Compound & Space group & Functional & Remark & Average bond length from Te to its 2 closest atoms [angstrom] \\
\hline
Cs3 Pd2 Rb1 Se3 Te1 & P1, no. 1 & DFT (r2SCAN) & doubtful: two programs disagree under PBEsol & 2.634 \\
Al4 S4 Se1 Te1 & Imm2, no. 44 & DFT (r2SCAN) & - & 2.558 \\